{"formula": "bare CuO(111) surface", "case": "reaction Cu* + BF3(g) → [1 B in Cu's place, with 1 F adsorbed]* + CuF2(g) at a top Cu atom (originally bonded to 3 O), 1.39 nm² surface cell", "xc": "r²SCAN+rVV10", "remark": "not checked against measurements; r2SCAN+rVV10 distorts this crystal's cell", "conversion-step reaction energy (negative = exothermic) [eV]": 2.74}